- (0001) hcp Co surface in #194, 6.0 Å thick layer: PW91 net magnetic moment 1.62 μB per atom
- Ga1 Ge1 Mn1 in #129: PBEsol net magnetic moment 0.71 μB per atom [measured: saturation moment per atom 0.553 μB (Cu2Sb type)]
- S4 Sn1 V1 in #10: vdW-DF-cx net magnetic moment 0.11 μB per atom
- Ga1 Mn1, (110) surface slab, ≈9-Å-thick layer, film plane {100} in the underlying cubic frame, outermost Ga exchanged for Pt: revPBE net magnetic moment 1.51 μB per atom